Computed values

With r2SCAN with HSE06 band edges, we obtain for the Si(100)/Zr interface an electron barrier of -0.0223 eV and a hole barrier of 1.14 eV. When Zr on Si is measured, the Schottky barrier for electrons is 0.55 eV (n-type; contact is a silicide of the listed metal) and the Schottky barrier for holes is 0.55 eV ((111) face, p-type, polycrystalline contact, photoresponse).
With r2SCAN+rVV10, we obtain for Pnma SrHfO3(010) on Fm-3m LiF(100) a work of separation of 1.21 J/m², a shortest distance across of 2.01 Å and an interface dipole of 0.721 eV.
With r2SCAN+rVV10, we obtain for Cu(111) on Sn-ended Zr2SnC(0001) (211 MAX structure) a work of separation of 2.62 J/m², a work of adhesion (at most twice the metal's surface energy) of 2.62 J/m², a contact angle of 65.5 degrees and a spacing of 2.29 Å.
With r2SCAN, we obtain for the (104) surface of BeZnGa4SnGeP8 in P-421m a surface energy of 0.98 J/m2.